- tetragonal TiPtPdAu intermetallic [I-4m2, no. 119], (100) surface plane, thickness t = 7.9 Å: EAM (force field) surface energy 1.5 J/m²
- orthorhombic NbIr intermetallic [Pmma, no. 51], (100) surface plane, thickness t = 13.7 Å: r²SCAN surface energy 2.3 J/m²